First-principles data

At the r²SCAN+U level, KV3O7 (potassium vanadium oxide) (C2/m, No. 12) shows a m*h,b of 2.3 m_e and a hole effective mass along the a axis of 35 m_e.
According to r2SCAN meta-GGA, CrNaSSe (R3m, No. 160) has an effective mass of holes in the a–b plane of 2.6 m_e and a hole effective mass along the c axis of 8.7 m_e.
At the r2SCAN meta-GGA level, VAsO4 (Pnna) shows a hole effective mass along the a axis of 1.8 m_e, a hole effective mass along the c axis of 3.1 m_e and a m*h,b of 4.0 m_e.
At the r²SCAN+rVV10 level, CuHg2AlSe4 (copper mercury aluminum selenide) (I-4, No. 82) shows an effective mass of holes in the a–b plane of 0.88 m_e and a hole effective mass along the c axis of 0.84 m_e.
According to r²SCAN+U, KMnClF2 (P4/mmm) has an effective mass of holes in the a–b plane of 4.2 m_e.
At the r²SCAN+U level, In2CrF6 (indium chromium fluoride) (P-1, No. 2) shows a hole effective mass at 9° from [111] of 6.9 m_e and a hole effective mass at 18° from [01−1] of 16 m_e.
According to r2SCAN meta-GGA, Ba2AgPuO6 (I4/m) has an effective mass of holes in the a–b plane of 1.9 m_e and a hole effective mass along the c axis of 7.1 m_e.
According to r²SCAN+U+rVV10, SnVBr4 (tin vanadium bromide) (P2/m, No. 10) has a hole eff. mass (19° from ab-plane normal) of 1.2 m_e, a hole effective mass at 19° from the a axis of 2.8 m_e and a m*h,b of 4.3 m_e.